Simulation summary

Q: What does r²SCAN on HSE06 geometries give for an As–Mg defect pair (As_Si–Mg_Si) in 4H-SiC (4H polytype, charge 0, spin 1/2, on the quasi-cubic site of Si and the quasi-cubic site of Si, about C1 symmetry, nucleus: Si with 4 C at 1.85 to 1.89 Å, 1.85 Å from the atom with the most spin, the lower in isotropic coupling's size of 2 such) (remark: the isotropic part lacks core polarization)?
A: The isotropic ²⁹Si hyperfine coupling a is 27.1 MHz and the axial ²⁹Si hyperfine coupling b (A∥ = a + 2b) is 0.67 MHz.